When the neutral point defect V_Ga (6-fold site) in Y3Cu2Ga7 (space group #166) (relative to the pure elements, supercell of 48 atoms) is calculated with r2SCAN+SOC (remark: doubtful: it includes the strain energy of another functional's geometry), the E_f is 1.41 eV.
When the neutral point defect V_O (site 2 of 4) in ordered ScTa0.5Nb0.5O4 (space group #5) (relative to the pure elements, supercell of 24 atoms) is calculated with DFT (LDA) (remark: doubtful: it includes the strain energy of another functional's geometry), the E_f is 6.11 eV.
When the neutral point defect V_Sr (site 1 of 2) in Sr3ZrFe2O9 (space group #164) (relative to the pure elements, supercell of 45 atoms) is calculated with WC (remark: doubtful: it includes the strain energy of another functional's geometry), the E_f is 8.15 eV.
We ran MACE-MPA-0 (machine-learned potential) on the neutral point defect Cr_In in a sheet of InCrS3 (relative to the pure elements, supercell of 20 atoms) and found that its E_f is -0.28 eV.
When the neutral point defect Li_i in ordered Sr0.2Ca0.8S (space group #12) (relative to the pure elements, supercell of 30 atoms) is calculated with hybrid DFT (HSE06) (remark: doubtful: it includes the strain energy of another functional's geometry), the E_f is 1.34 eV.
We ran DFT (LDA) on the neutral point defect V_As (site 1 of 4) in ordered GaP0.5As0.5 (space group #1) (relative to the pure elements, supercell of 32 atoms) (remark: doubtful: it includes the strain energy of another functional's geometry) and found that its E_f is 3.44 eV.
We ran hybrid DFT (HSE06) on a neutral Sr vacancy (next to 6 Pd and 2 Si) in Sr3Pd3Si (space group P-1) (28-atom cell, from the pure elements) (remark: doubtful: it includes the strain energy of another functional's geometry) and found that its E_f is 2.14 eV.
When the neutral point defect C_Cl in RbNiC2N2Cl (space group #139) (relative to the pure elements, supercell of 28 atoms) is calculated with OFR2 (remark: doubtful: it includes the strain energy of another functional's geometry), the E_f is 7.33 eV.
We ran MACE-MPA-0 (machine-learned potential) on the neutral point defect V_Te (site 3 of 4) in Cd2HgSeTe2 (space group #156) (relative to the pure elements, supercell of 36 atoms) and found that its E_f is 1.04 eV.
When the neutral point defect Rb_i in rubidium calcium chloride (space group #161) (relative to the pure elements, supercell of 30 atoms) is calculated with DFT (PBEsol), the E_f is 1.71 eV.
We ran PET-MAD-S 1.6 (machine-learned potential) on the neutral point defect S_i in 2H-tungsten disulfide (space group #194) (24-atom cell, W-rich growth conditions) (remark: doubtful: it includes the strain energy of another functional's geometry) and found that its E_f is 4.25 eV.
We ran DFT (r2SCAN) on the neutral point defect Al_Pt (next to 6 Al and 2 Cu) in Pt2CuAl3 (space group #115) (relative to the pure elements, supercell of 24 atoms) and found that its E_f is 2.54 eV.
When a neutral Y-on-Sn antisite in YAlSn2 (space group P4/mmm) (32-atom cell, from the pure elements) is calculated with hybrid DFT (HSE06) (remark: doubtful: it includes the strain energy of another functional's geometry), the E_f is -0.29 eV.
When the neutral point defect V_Cu (16-fold site) in LaCu5 (space group #216) (24-atom cell, La-rich growth conditions) is calculated with DFT (PBEsol), the E_f is 0.82 eV.
When a neutral Ni vacancy in Y2IrNi (space group Fm-3m) (32-atom cell, from the pure elements) is calculated with DFT (PBEsol), the E_f is 0.25 eV.
When the neutral point defect V_Pd in Ti6PdAu (space group #200) (relative to the pure elements, supercell of 32 atoms) is calculated with DFT (r2SCAN), the E_f is 4.22 eV.